Calculated properties

With HISS, we obtain for F_O in amorphous In-Ga-Zn-O (In:Ga:Zn = 2:1:1) (O site, d(O–Zn) = 1.99, 2.02 Å and d(O–In) = 2.15, 2.17 Å in the pristine structure) (remark: a learned potential made the glass; not checked against measurements; one site in one model) a Fermi level, counted upwards from the conduction band minimum, at which the ion takes two electrons and parts into a neutral O vacancy and a distant ion (charge +1) of 0.52 eV.

With HISS, we obtain for the Ca–vacancy complex (CaGa–VGa) in wurtzite gallium mononitride (total magnetization (μB): 2 for q = -2, 1 for q = -3) (remark: one charge is never the lowest (negative U); the pair isn't bound at some charges; this method missed its lab check) a transition level above valence band (-2/-3) of 2.48 eV and a transition level below conduction band (-2/-3) of 1.58 eV.

With PBE0-D3(BJ)/SMD//B3LYP-D4 with no outer waters, we obtain for the aqueous conversion of [Cu(H2PO4)2(H2O)]⁻ (trigonal planar, singlet, ligand bound by 2 phosphoryl O, protonated at phosphoryl O ×4) to [Cu(H2PO4)2]⁻ (linear, singlet, ligand bound by 2 phosphoryl O, protonated at phosphoryl O ×4) (balanced by liquid water; ligand, in any protonation state: phosphate) (remark: not checked against measurements) a standard Gibbs energy change at 25 °C of 5.2 kJ/mol.

With r2SCAN+rVV10, we obtain for monolayer MoSe2 with an adsorbed Al_3 cluster (lowest-energy 2D structure, lying flat) a shortest Al-Al distance within the cluster of 2.64 Å, a shortest distance to a surface Se atom of 2.55 Å, a net Bader charge on the cluster of 1.07 e, a net Hirshfeld spin moment on the cluster of 0.5 μB and an adhesion energy against the free cluster frozen in this shape (positive if bound) of 1.47 eV.

With a mean-field microkinetic model on optB88-vdW//rev-vdW-DF2 (worse than guessing on published processes), we obtain for thermal ALD of ZrSi2 on Si-terminated ZrSi2(021) (axes c < a < b) from ZrI4, then SiH3N(CH3)2 (doses: 10 Pa for 2 s then 100 Pa for 10 s, with 5 s purges) (remark: this model missed its lab check; some by-products' volatility is assumed; saturation is unsure, as dense layers rebuild the surface; no growth of ZrSi2, with solid Si3N4 favoured; that may be false, as this functional puts deposition too far uphill) a net Si growth per cycle (100 °C) of 0.00 atoms/nm² and a net Zr growth per cycle (100 °C) of 0.00 atoms/nm².

With DFT (LDA), we obtain for wurtzite-structure AlN containing 8.33 at.% magnesium and 8.33 at.% silicon relative to total cations ((0001) thin film, -2% epitaxial strain, one Al40Mg4Si4N48 SQS supercell, lowest unconstrained path found for ferroelectric switching of 48 f.u.) (remark: not checked against measurements) a switching barrier of 92.0 meV per formula unit.

Calculations on 4H-SiC (P63mc) at a substitutional Te doping level of 3.8×10²⁰/cm³ (0.781% of C lattice sites) (periodic array of neutral dopants, site beside 4 Si (hexagonal), at the undoped r2SCAN lattice, lowest competing form, moved to the site beside 4 Si (quasi-cubic), site symmetry m) with DFT-r2SCAN (remark: not checked against measurements) yield an energy relative to the preferred form with site symmetry m of 0.18 eV, a mean nearest-neighbor distance of Te of 2.393 Å, a shortest nearest-neighbor distance of Te of 2.352 Å, a longest nearest-neighbor distance of Te of 2.505 Å and a displacement of Te from the lattice site of 0.16 Å.

Calculations on an ordered monolayer of the carboxylic acid C11H5F17O2 (R-COOH → RCOO* + ½ H2, R = 1H,1H,2H,2H-perfluorodecyl) on bare WC(0001), ending in W (3.42 molecules/nm², 1 per cell) with optB88-vdW on rev-vdW-DF2 geometries (remark: not checked against measurements; noisy by about 0.05 eV) yield a work function of the uncoated surface of 5.07 eV.

Calculations on a single Hf adatom at a close-packed step of fcc Co(100) with transition-state theory on RPBE (remark: the same calculation in r2SCAN+rVV10 missed its lab check on barriers; the adatom is metastable, as it's lower once it enters or rearranges the surface) yield a rate per path of hopping along the step's foot (25 °C) of 4.8e+08 s⁻¹, a rate per path of hopping along the step's foot (100 °C) of 2.3e+09 s⁻¹, a rate per path of hopping along the step's foot (250 °C) of 1.4e+10 s⁻¹ and a rate per path of hopping along the step's foot (400 °C) of 3.8e+10 s⁻¹.

Calculations on a Si atom (bonded to 1 H at 1.48 Å and 3 Si at 2.32 to 2.33 Å; bonded to the added H; 2.1 Å into the Si from the interface) at a Si vacancy with added 2 H (charge -1; spin moment 1 μB; 3.4 Å into the Si from the interface) in a stack of model 3 of the SiO2/Si(001) interface with DFT-HSE06 (remark: one small model of the interface) yield an intrinsic-atomic-orbital (IAO) charge of Si (ground state) of -0.02 e.

Calculations on the reaction [Co(HSO4)(H2O)5]²⁺ ⇌ [Co(SO4)(H2O)5]⁺ + H⁺ in aqueous solution (ligand, in any protonation state: sulfate) with PBE0-D3(BJ)/SMD//B3LYP-D4 with no outer waters and a literature proton hydration energy (remark: the same calculation in ωB97M-V/SMD missed its lab check; the method's mean absolute error on like measurements is 4.1 log units) yield a pKa at 25 °C of -9.8.

With B3LYP-D4/C-PCM, we obtain for the first transition state in the aqueous cleavage of the Si-O bond of Si(CH2OH)(OH)2-OSiH3 (a cluster model of a low-k film or a silane's monolayer) by acid hydrolysis with H3O⁺ (3 further explicit waters, etchant at 1 mol/L, associative path; at this point: Si-O forms and 2 H transfers) a Si-O distance (bond to the leaving group) of 1.837 Å, a magnitude of the imaginary frequency of 374 cm-1, a Si-O distance (forming bond) of 1.933 Å and an angle between the forming bond and the bond to the leaving group of 178 degrees.

Calculations on the N–Sc complex (NO–ScHf) in HfO2 (hafnium(IV) oxide) [Pca21] (charge +1, spin 1/2, on the O site with 3 Hf at a mean 2.10 Å, about C1 symmetry, nucleus: Hf with 7 O at 2.05 to 2.41 Å, 3.22 Å from the atom with the most spin) with DFT-HSE06 (remark: the electron may be partly the host's own) yield a net spin on the atom (in its Voronoi cell) of 0.008 electrons, a net p spin on the atom (in its PAW sphere) of 0.001 electrons and a net d spin on the atom (in its PAW sphere) of 0.005 electrons.

Calculations on CH3F adsorbed on the Al/Cu-terminated (101) surface of θ-CuAl2 with rev-vdW-DF2 (remark: this method missed its lab check) yield an adsorption energy (negative if bound) of -0.21 eV and a formation energy (against CH4(g), HF(g) and H2(g)) of 0.90 eV.

Calculations on a free-standing 3.02 nm thick (0001) film of MoP (molybdenum monophosphide) [P-6m2] (19 atomic layers, Mo-terminated on both sides, ordered N adlayer of 5.5 atoms/nm² on the top surface) with DFT-r2SCAN yield a height of N above the film's highest atom of 0.94 Å and a shortest distance from adsorbed N to Mo of 1.94 Å.

Calculations on the gas-phase dissociative electron attachment e⁻ + Mg(OH)(acac) → Mg(acac) + OH⁻ (acac: acetylacetonato) with PBE0-D3(BJ)//ωB97X-D3(BJ) (remark: not checked against measurements) yield a thermochemical threshold energy at 0 K of 3.08 eV.

With HSE06//r2SCAN+rVV10, we obtain for the removal of one surface atom as GeBr2(g) on Ge(111) with one H on every top Ge atom after H→Br exchange of 2.4 per nm² (surface area of 1.25 nm² per cell) (remark: not checked against measurements; an upper bound) a removal energy (at the easiest site found, with any ligands taken from the surface) of 4.34 eV.

With r2SCAN on HSE06 geometries, we obtain for the Li–Zr complex (LiGa–ZrGa) in beta-gallium sesquioxide [C2/m] (charge +1, spin 1, on the Ga site with 4 O at a mean 1.84 Å and the Ga site with 6 O at a mean 2.00 Å, about C1 symmetry, nucleus: Zr with 6 O at 2.03 to 2.17 Å, part of the defect, 4.85 Å from the atom with the most spin) (remark: the isotropic part lacks core polarization; in a test radical the isotropic part was over 25% off the all-electron value) an axial ⁹¹Zr hyperfine coupling b (A∥ = a + 2b) of -0.04 MHz.

Calculations on the metathesis reaction W(CH3)6 + Zn(C2H5)2 → W(C2H5)(CH3)5 + Zn(C2H5)(CH3) in the gas phase with ωB97M-V//ωB97X-D3(BJ) (remark: not checked against measurements) yield a reaction enthalpy at 298 K of -20.9 kJ/mol, a Gibbs energy of reaction at 100 °C and 1 bar of -15.4 kJ/mol, a Gibbs energy of reaction at 200 °C and 1 bar of -14.5 kJ/mol, a Gibbs energy of reaction at 300 °C and 1 bar of -13.6 kJ/mol and a Gibbs energy of reaction at 400 °C and 1 bar of -12.9 kJ/mol.

With B2GP-PLYP-D3(BJ)//ωB97X-D3(BJ), we obtain for the gas-phase dissociative ionization e⁻ + SbCl2(NEtMe) → SbCl(NEtMe) + Cl⁺ + 2 e⁻ (remark: not checked against measurements) a thermochemical threshold energy at 0 K of 16.36 eV.

With binary-encounter-Bethe (BEB) theory on G0W0 levels//ωB97X-D3(BJ), we obtain for gaseous ReBr3 (name: rhenium tribromide) (remark: not checked against measurements) a total electron-impact ionization cross section at 10 eV of 0.187 Å², a total electron-impact ionization cross section at 12 eV of 1.12 Å², a total electron-impact ionization cross section at 15 eV of 4.38 Å², a total electron-impact ionization cross section at 20 eV of 9.16 Å², a total electron-impact ionization cross section at 30 eV of 14.7 Å² and a total electron-impact ionization cross section at 50 eV of 18.2 Å².

Calculations on Ca on Pt's site at the coherent twin boundary on (111) in Pt (platinum) [Fm-3m] with DFT-r2SCAN yield a Bader charge of Ca (on the site nearest the fault plane) of 1.30 e, a distance from Ca to its nearest atom (on the site nearest the fault plane) of 2.822 Å, a Bader charge of Ca (far from the fault) of 1.29 e, a distance from Ca to its nearest atom (far from the fault) of 2.808 Å and a relaxation volume (far from the fault) of 5.3 Å³.

Calculations on SiH3Cl* on Si-terminated Mo3Si(110) precovered with 8.9 Si*/nm² (in-plane cell area 1.35 nm²) with optB88-vdW//rev-vdW-DF2 (remark: the same calculation in rev-vdW-DF2 missed its lab check on clean surfaces) yield an adsorption energy (negative if bound) of -0.48 eV.

With DFT-r2SCAN, we obtain for cleavage through a sheet of interstitial Ni in the (111) plane of Si (elemental silicon) [Fd-3m] (Ni coverage 1.95 atoms nm⁻² or 1 per 4 primitive 1×1 cells, no net cell charge, cleavage through a 2.36 Å interlayer gap) a largest atomic magnetic moment (at a rigid opening of 2.2 Å) of 0.79 μB and a largest atomic magnetic moment (rigidly separated, far apart) of 0.90 μB.

With PBEsol ΔSCF on r2SCAN+rVV10 geometries, we obtain for an S atom (in C2H5S; bonded to C, and to C of the surface; accepting an H bond from O) of reacted EtSH (split into C3H8S (with CH3 from the slab, with no bond to the surface) and H (on O)) on α-cristobalite SiO2(101) surface with 4.9 OCH3 groups per nm² (θ = 0.61 nm⁻²) (remark: not checked against measurements; other products may be lower) a core-level S 2p3/2 binding-energy shift (relative to S bonded to H and C in gaseous EtSH) of -1.03 eV.

Calculations on a Cl interstitial (Cl_i) in W2C (tungsten hemicarbide) [P-31m] (p(HCl) = p(H2) = 1 bar, assuming no compound formation) with DFT-r2SCAN (remark: not checked against measurements) yield a log10 of the solubility in Cl atoms per host atom (100 °C) of -90.6, a log10 of the solubility in Cl atoms per host atom (400 °C) of -52.9 and a log10 of the solubility in Cl atoms per host atom (800 °C) of -35.3.

Calculations on a Zn atom (neighbours O at 2.00, 2.00, 2.04 and 2.18 Å; H at 1.88 Å; nearest metal In at 3.14 Å; 1.88 Å from the defect) at two interstitial H from a split H2 (charge 0; as one H on metal and a hydroxyl; the metals nearest to either H are Zn at 1.9 Å, In at 1.9 Å, Ga at 2.4 Å, In at 2.5 Å and Zn at 3.2 Å) in amorphous InGaZnO4 of low density (4.75 g/cm³) with DFT-r2SCAN (remark: such values missed their lab check; a learned potential made the glass) yield a quadrupole coupling C_Q of ⁶⁷Zn of 12.3 MHz and a field-gradient asymmetry η of 0.61.

With LAK on r2SCAN geometries, we obtain for an O atom (bonded to 4 Zn at 1.93 to 2.03 Å) in amorphous In-Zn oxide (In:Zn = 1:2) (defect-free, quenched sample 7) (remark: such values missed their lab check; a learned potential made the glass) a quadrupole coupling C_Q of ¹⁷O of -2.56 MHz.

With DFT (LDA), we obtain for an α-In2Se3-type monolayer of AlInSe2Te (Se-Al-Te-In-Se from the bottom) (the polar form is the one with its fourfold metal below, in a form with sixfold metals and the middle anion off-centre, on its own relaxed lattice) (remark: not checked against measurements; rough, as the gap is nearly or fully closed; the gap closes away from the polar form, so it's sensitive to the k-mesh; the polar form is unstable) an energy relative to the polar form of -187.93 meV per 5-atom cell.

With r2SCAN ΔSCF on r2SCAN+rVV10 geometries, we obtain for a Si atom (in C4H13N2Si; bonded to H and 2 N, and to N of the surface) of the adsorbed product of the step N-H* + SiH(NMe2)3 → N-SiH(NMe2)2* + HNMe2 on AlN(10-10) with one NH2 on each surface Al atom and one H on each surface N atom (θ = 1.08 nm⁻²) (remark: its lab check passed, but had no case like this; the product may have lower forms) a core-level Si 2p3/2 binding energy (from the vacuum level of the adsorbate-free surface, calibrated to one measured line) of 105.05 eV.

Calculations on a Hg dopant on a Ge site (HgGe) in rutile germanium(IV) oxide [P42/mnm] (total magnetization (μB): 0 for q = +2, 1 for q = +1) with DFT-HSE06 yield a mass-weighted displacement ΔQ between the charge states (+2/+1) of 1.10 amu^½ Å and a largest displacement of an atom between the charge states (+2/+1) of 0.11 Å.

Calculations on the reaction Ni(cyclo[CCHCHCHCH])(CH2CHCH2)* → Ni(CH2CHCH2)* + cyclo[CCHCHCHCH]* on Al-terminated NiAl(100) with harmonic transition-state theory on r2SCAN+rVV10//rev-vdW-DF2 (remark: the same calculation in rev-vdW-DF2 missed its lab check on barriers; the saddle has no imaginary mode on a rigid slab; close to its periodic image, so may depend on the cell's size) yield a log10 of the backward rate constant in s⁻¹ (300 °C, per site at unit coverages) of 2.2.